DFT results

transition-state theory on optB88-vdW//r2SCAN+rVV10 run on a-Si3N4 with an areal density of 4.3 per nm² for NH2 and 4.3 per nm² for NH, reaction N-H* + Cu(hfac)2 → N-Cu(hfac)* + Hhfac (Cu(hfac)2 = bis(hexafluoroacetylacetonato)copper), A = 2.33 nm², P = 10 Pa (remark: r2SCAN+rVV10 missed its lab check on sticking probabilities; a lower, reacted state exists; an unconfirmed saddle; its edge-sharing tetrahedra may be unusually reactive; one patch of a glass that a learned potential made; the saddle may be that of another motion; the slab has a lower form; with estimated vibrations) finished: log₁₀ of the net reaction rate per surface site (s⁻¹) at 150 °C, side reactions ignored = -2.6, log₁₀ of the net reaction rate per surface site (s⁻¹) at 250 °C, side reactions ignored = 1.1, log₁₀ of the net reaction rate per surface site (s⁻¹) at 350 °C, side reactions ignored = 2.3, log₁₀ of the net reaction rate per surface site (s⁻¹) at 450 °C, side reactions ignored = 1.8
transition-state theory on r2SCAN+rVV10 run on bare Ru(0001), reaction C7H5O* + H2 → benzaldehyde + H* at a full inhibitor layer of benzaldehyde (bound by benzaldehyde → C7H5O* + ½ H2; 2.5 per nm²), 1.57 nm² cell, gas at 10 Pa (remark: this method missed its lab check on layers' densities and losses; includes a rearrangement of the surface; the loss may only thin the layer) finished: log₁₀ of the net reaction rate per surface site (s⁻¹) at 150 °C, side reactions ignored = -21.8, log₁₀ of the net reaction rate per surface site (s⁻¹) at 250 °C, side reactions ignored = -15.9, log₁₀ of the net reaction rate per surface site (s⁻¹) at 350 °C, side reactions ignored = -11.9, log₁₀ of the net reaction rate per surface site (s⁻¹) at 450 °C, side reactions ignored = -9.0
transition-state theory on rev-vdW-DF2//r2SCAN+rVV10 run on bare Cu(111) slab, reaction HfCp(NMe2)3 → Hf(C5H5)(NMe2)2* + NMe2* (HfCp(NMe2)3 = (cyclopentadienyl)tris(dimethylamido)hafnium) at a full inhibitor layer of isopropanol (bound by iPrOH → C3H7O* + ½ H2; 3.4 per nm²), A = 1.48 nm², P = 10 Pa (remark: not checked against measurements; the inhibitors move aside, over an unknown barrier; the product can fall back, so it assumes a further step that takes 1 s; with estimated vibrations) finished: log₁₀ of the net reaction rate per surface site (s⁻¹) at 150 °C, side reactions ignored = -36.6, log₁₀ of the net reaction rate per surface site (s⁻¹) at 250 °C, side reactions ignored = -32.9, log₁₀ of the net reaction rate per surface site (s⁻¹) at 350 °C, side reactions ignored = -30.4
transition-state theory on optB88-vdW//r2SCAN+rVV10 run on bare (110) face of NiAl, reaction MoO2Cl2 → MoO2Cl2* (between the inhibitors) at a full inhibitor layer of butanethiol (bound by BuSH → C4H9S* + ½ H2; 6.5 per nm²), less one molecule per cell,, A = 0.92 nm², P = 10 Pa (remark: not checked against measurements; from a constrained structure, not a true saddle; the adsorbed precursor is ionized, so this holds only at about one per cell; the reference layer relaxed to a lower form; the top may be a constrained point on the way into the layer; with estimated vibrations) finished: log₁₀ of the net reaction rate per surface site (s⁻¹) at 250 °C, side reactions ignored = -0.7, log₁₀ of the net reaction rate per surface site (s⁻¹) at 400 °C, side reactions ignored = -0.7, log₁₀ of the net reaction rate per surface site (s⁻¹) at 550 °C, side reactions ignored = -1.9
transition-state theory on ωB97M-V//r2SCAN+rVV10 run on a-SiO2 with an OH site density of 4.1 sites/nm², reaction [C8H18O3P]* + Mo(CO)6 → [C8H18O3P]Mo(CO)5* + CO at a full inhibitor layer of octylphosphonic acid (bound by OctPO3H2 + OH* → PC8H18O3* + H2O; 4.1 per nm²), less one molecule per cell,, A = 1.45 nm², P = 10 Pa (remark: not checked against measurements; an unconfirmed saddle; one patch of a glass that a learned potential made; the reference layer relaxed to a lower form; the separated products may be too high; the slab has a lower form; with estimated vibrations) finished: log₁₀ of the net reaction rate per surface site (s⁻¹) at 150 °C, side reactions ignored = -18.3, log₁₀ of the net reaction rate per surface site (s⁻¹) at 250 °C, side reactions ignored = -14.9, log₁₀ of the net reaction rate per surface site (s⁻¹) at 350 °C, side reactions ignored = -12.6
transition-state theory on rev-vdW-DF2//r2SCAN+rVV10 run on bare W(110), reaction Hf(NMe2)4 → Hf(NMe2)3* + NMe2* (Hf(NMe2)4 = tetrakis(dimethylamido)hafnium) at a full inhibitor layer of 1-octanethiol (bound by OctSH → C8H17S* + ½ H2; 6.1 per nm²), less one molecule per cell,, 1.48 nm² cell, gas at 10 Pa (remark: not checked against measurements; from a constrained structure, not a true saddle; the final products' energy is unknown; the inhibitors move aside, over an unknown barrier; with estimated vibrations) finished: log₁₀ of the net reaction rate per surface site (s⁻¹) at 150 °C, side reactions ignored = -88.9, log₁₀ of the net reaction rate per surface site (s⁻¹) at 250 °C, side reactions ignored = -73.2, log₁₀ of the net reaction rate per surface site (s⁻¹) at 350 °C, side reactions ignored = -62.6
transition-state theory on rev-vdW-DF2//r2SCAN+rVV10 run on TiN(111) with a full monolayer of O at the next-layer N lattice sites and 1/3 ML H bonded to O, reaction O-H* + Hf(NMe2)4 → O-Hf(NMe2)3* + HNMe2 (Hf(NMe2)4 = tetrakis(dimethylamido)hafnium) at a full inhibitor layer of 3-hexyne (bound by hexyne + H* → C6H11*; 3.1 per nm²), less one molecule per cell,, A = 1.62 nm², P = 10 Pa (remark: not checked against measurements; from a constrained structure, not a true saddle; other bonds change too; with estimated vibrations) finished: log₁₀ of the net reaction rate per surface site (s⁻¹) at 150 °C, side reactions ignored = -20.4, log₁₀ of the net reaction rate per surface site (s⁻¹) at 250 °C, side reactions ignored = -17.5, log₁₀ of the net reaction rate per surface site (s⁻¹) at 350 °C, side reactions ignored = -15.5
transition-state theory on r2SCAN+rVV10 run on bare Mo(110) slab, reaction ZnEt2 → ZnEt* + Et* (ZnEt2 = diethylzinc) at a full inhibitor layer of butanethiol (bound by BuSH → C4H9S* + ½ H2; 5.9 per nm²), A = 1.54 nm², P = 10 Pa (remark: not checked against measurements; from a constrained structure, not a true saddle; the inhibitors move aside, over an unknown barrier; the product can fall back, so it assumes a further step that takes 1 s; the top may be a constrained point on the way into the layer; with estimated vibrations) finished: log₁₀ of the net reaction rate per surface site (s⁻¹) at 150 °C, side reactions ignored = -16.7, log₁₀ of the net reaction rate per surface site (s⁻¹) at 250 °C, side reactions ignored = -16.1, log₁₀ of the net reaction rate per surface site (s⁻¹) at 350 °C, side reactions ignored = -15.6
transition-state theory on rev-vdW-DF2//r2SCAN+rVV10 run on clean c-TaN(100), distorted, reaction [C4H9O3P]H* + MoCl5 → [C4H9O3P]MoCl4* + HCl at a full inhibitor layer of butylphosphonic acid (bound by BuPO3H2 → PC4H10O3* + ½ H2; 5.2 per nm²), A = 1.54 nm², P = 10 Pa (remark: not checked against measurements; each molecule is taken to wait as the bound ion; its electronic state is in doubt; the adsorbed precursor is ionized, so this holds only at about one per cell; the ideal slab's distortion is peculiar to this cell; with estimated vibrations) finished: log₁₀ of the net reaction rate per surface site (s⁻¹) at 250 °C, side reactions ignored = -18.3, log₁₀ of the net reaction rate per surface site (s⁻¹) at 400 °C, side reactions ignored = -13.9, log₁₀ of the net reaction rate per surface site (s⁻¹) at 550 °C, side reactions ignored = -11.8
transition-state theory on r2SCAN+rVV10 run on hydroxylated monoclinic HfO2(-111) surface with 2.3 terminal and 2.3 bridging OH groups per nm², reaction O-[C3H9Si]* + Hf(NMe2)4 → O-Hf(NMe2)3* + [C3H9Si]NMe2 (Hf(NMe2)4 = tetrakis(dimethylamido)hafnium) at a full inhibitor layer of (dimethylamino)trimethylsilane (bound by SiMe3(NMe2) + H* → SiC3H9* + C2H7N; 3.1 per nm²), A = 1.31 nm², P = 10 Pa (remark: not checked against measurements; from a constrained structure, not a true saddle; the final products' energy is unknown; with estimated vibrations) finished: log₁₀ of the net reaction rate per surface site (s⁻¹) at 150 °C, side reactions ignored = -42.5, log₁₀ of the net reaction rate per surface site (s⁻¹) at 250 °C, side reactions ignored = -36.1, log₁₀ of the net reaction rate per surface site (s⁻¹) at 350 °C, side reactions ignored = -31.7
transition-state theory on rev-vdW-DF2//r2SCAN+rVV10 run on bare Co(0001) slab, reaction Ru(acac)3 → C15H20O6Ru* + H* (by C-H scission; Ru(acac)3 = tris(acetylacetonato)ruthenium), A = 1.47 nm², P = 10 Pa (remark: this method missed its lab check on sticking probabilities; a higher saddle may lie on the way; assumes that the H is carried off; crowded by its periodic images; the adsorbed molecule has a nearly broken bond; with estimated vibrations) finished: log₁₀ of the net reaction rate per surface site (s⁻¹) at 150 °C, side reactions ignored = 1.2, log₁₀ of the net reaction rate per surface site (s⁻¹) at 250 °C, side reactions ignored = 3.2, log₁₀ of the net reaction rate per surface site (s⁻¹) at 350 °C, side reactions ignored = 3.9, log₁₀ of the net reaction rate per surface site (s⁻¹) at 450 °C, side reactions ignored = 3.6
transition-state theory on r2SCAN+rVV10 run on clean (010) surface of orthorhombic NiSi (Pnma, b < a and b < c), reaction Ru(EtCp)2 → C14H17Ru* + H* (by C-H scission; Ru(EtCp)2 = bis(ethylcyclopentadienyl)ruthenium) at a full inhibitor layer of aniline (bound by aniline → C6H6N* + H*; 2.7 per nm²), A = 1.13 nm², P = 10 Pa (remark: not checked against measurements; from a constrained structure, not a true saddle; the slab has a lower form; the top may be a constrained point on the way into the layer; with estimated vibrations) finished: log₁₀ of the net reaction rate per surface site (s⁻¹) at 150 °C, side reactions ignored = -10.0, log₁₀ of the net reaction rate per surface site (s⁻¹) at 250 °C, side reactions ignored = -8.3, log₁₀ of the net reaction rate per surface site (s⁻¹) at 350 °C, side reactions ignored = -7.2
transition-state theory on optB88-vdW//r2SCAN+rVV10 run on Si0.5Ge0.5(100) with Si–Ge dimers each carrying OH on the Si and H on the Ge, the OH alternating sides along the row, reaction MoOCl4 → MoOCl3* + Cl* (opening one of the surface's Si-Ge bonds), A = 1.22 nm², P = 10 Pa (remark: r2SCAN+rVV10 missed its lab check on sticking probabilities; a lower path may exist; an electron probably moves on adsorption; one random arrangement of the alloy; the product can fall back, so it assumes a further step that takes 1 s; the saddle covers only part of the step; the saddle may be that of another motion; with estimated vibrations) finished: log₁₀ of the net reaction rate per surface site (s⁻¹) at 150 °C, side reactions ignored = -4.5, log₁₀ of the net reaction rate per surface site (s⁻¹) at 250 °C, side reactions ignored = -2.6, log₁₀ of the net reaction rate per surface site (s⁻¹) at 350 °C, side reactions ignored = -2.4, log₁₀ of the net reaction rate per surface site (s⁻¹) at 450 °C, side reactions ignored = -2.9
transition-state theory on HSE06-D3(BJ)//r2SCAN+rVV10 run on wurtzite CoO(0001) with 5.7 bridging OH per nm² (a model of cobalt's native oxide), reaction EtOH → OEt* + H* (by O-H scission; EtOH = ethanol), 1.40 nm² cell, gas at 10 Pa (remark: r2SCAN+rVV10 missed its lab check on sticking probabilities; includes a rearrangement of the surface; no saddle was found; the product can fall back, so it assumes a further step that takes 1 s) finished: log₁₀ of the net reaction rate per surface site (s⁻¹) at 150 °C, side reactions ignored = 1.4, log₁₀ of the net reaction rate per surface site (s⁻¹) at 250 °C, side reactions ignored = -1.4, log₁₀ of the net reaction rate per surface site (s⁻¹) at 350 °C, side reactions ignored = -3.3, log₁₀ of the net reaction rate per surface site (s⁻¹) at 450 °C, side reactions ignored = -4.7
transition-state theory on rev-vdW-DF2//r2SCAN+rVV10 run on Si(110) slab with one H adsorbed on each Si atom of the top layer, reaction Si-H* + MoO2Cl2 → Si-MoO2Cl* + HCl, A = 1.25 nm², P = 10 Pa (remark: this method missed its lab check on sticking probabilities; a higher saddle may lie on the way; a spin crossing wasn't calculated; an unconfirmed saddle; from a constrained structure, not a true saddle; the product isn't quite the equation's) finished: log₁₀ of the net reaction rate per surface site (s⁻¹) at 150 °C, side reactions ignored = -16.3, log₁₀ of the net reaction rate per surface site (s⁻¹) at 250 °C, side reactions ignored = -13.1, log₁₀ of the net reaction rate per surface site (s⁻¹) at 350 °C, side reactions ignored = -11.0, log₁₀ of the net reaction rate per surface site (s⁻¹) at 450 °C, side reactions ignored = -9.4